First-principles data

compound; system; method; remark; result
low-density non-crystalline InGaZnO4 (mass density 5.53 g/cm³); "O atom (bonded to 1 In, 2 Ga and 1 Zn; 3.22 Å from the defect) at interstitial H (charge +1; as a hydroxyl; nearest metals In at 2.6 Å, In at 2.6 Å, Zn at 2.8 Å, Ga at 3.0 Å and Ga at 3.0 Å)"; r2SCAN; "not checked against measurements; a learned potential made the glass; without the cell's charged background, about 0.2 eV higher per unit of positive charge; with the core hole its sign may differ"; "O 1s BE shift (initial state only) vs. mean O BE of the defect-free film 0.01 eV; initial-state O 1s core-level binding energy shift relative to the same atom in the defect-free structure 0.07 eV"
amorphous SiO2 with 4.1 OH/nm²; reaction O-H* + SiCl4 → O-SiCl3* + HCl, 1.45 nm² cell; rev-vdW-DF2//r2SCAN+rVV10; "not checked against measurements; one patch of a glass that a learned potential made; the slab has a lower form"; "reaction energy with the products still adsorbed, referenced to the separated reactants -0.57 eV; overall energy change of reaction from isolated reactants to isolated products -0.26 eV; ΔE_des (gaseous product) 0.31 eV"
Ru(0001) (clean surface); "tricarbonyl(trimethylenemethane)ruthenium adsorbed on a full inhibitor layer of 1,3-dimethylimidazol-2-ylidene (bound by IMe → C5H7N2* + ½ H2; 3.8 per nm²), 1.57 nm² cell, gas at 10 Pa"; transition-state theory on rev-vdW-DF2//r2SCAN+rVV10; "not checked against measurements; with estimated vibrations"; log10 of the equilibrium fractional coverage by the intact molecule at 250 °C, ignoring reactions -10.2
amorphous HfO2 with 6.7 OH/nm²; "reaction O-H* + Ru(EtCp)2 → O-Ru(EtCp)* + EtCpH (Ru(EtCp)2 = bis(ethylcyclopentadienyl)ruthenium) at a full inhibitor layer of acetylacetone (enol) (bound by Hacac + OH* → C5H7O2* + H2O; 3.3 per nm²), 1.19 nm² cell"; rev-vdW-DF2//r2SCAN+rVV10; "not checked against measurements; a higher saddle may lie on the way; a surface atom is drawn up, over an unknown barrier; an unconfirmed saddle; crowded by its periodic images; one patch of a glass that a learned potential made"; activation barrier relative to the adsorbed state 4.19 eV